Calculated properties

Formula & Space group & System & Theory & Substitution energy [eV] \\
\hline
NaCl-type indium(III) arsenide & - & Mo substitutional on In, sublattice concentration 1/16 & MACE-MPA-0 (machine-learned potential) & 0.35 \\
Ag₃Cu₄ & #146 & Fe substitutional on Cu (site 1 of 2), sublattice concentration 1/16 & SevenNet-l3i5 (machine-learned potential) & 0.65 \\